Task: estimate the r2SCAN meta-GGA result for Gd3InS6 (#58).
Answer: ΔEf -1.97 eV atom⁻¹

Task: estimate the HSE06 hybrid DFT result for Cd2TeO5 (#63).
Answer: ΔEf -1.07 eV atom⁻¹

Task: estimate the rev-vdW-DF2 result for (NF4)(AsF6) (#85).
Answer: ΔEf -1.35 eV atom⁻¹

Experiment gives Sb2Te3 (rhombohedral, R-3m) a formation enthalpy of -56.5 kJ/mol (298 K).
Task: estimate the r2SCAN+rVV10 result for Sb2Te3 (Pnma).
Answer: ΔEf -0.10 eV atom⁻¹

Q: What does r2SCAN+rVV10 give for Y2ThO4ClF (#164)?
A: The ΔEf is -3.94 eV atom⁻¹.

Q: What does r2SCAN meta-GGA give for ThRh2In (#194)?
A: The ΔEf is -0.80 eV atom⁻¹.

Q: What does r2SCAN+rVV10 give for LiMgMnIn12Ga2As16 (#5)?
A: The ΔEf is -0.38 eV atom⁻¹.

Q: What does r2SCAN+U give for VSiO(PO4)2 (#130)?
A: The ΔEf is -2.61 eV atom⁻¹.

Q: What does r2SCAN meta-GGA give for KLa4AsTe4 (R-3m)?
A: The ΔEf is -1.82 eV atom⁻¹.

Q: What does r2SCAN meta-GGA give for MgTi4C2N3 (#71)?
A: The ΔEf is -1.43 eV atom⁻¹.

Task: estimate the r2SCAN meta-GGA result for Y7HfN8 (#225).
Answer: ΔEf -1.97 eV atom⁻¹

Q: What does r2SCAN meta-GGA give for Ga2WN4 (#148) (NSP calculation)?
A: The ΔEf is -0.47 eV atom⁻¹.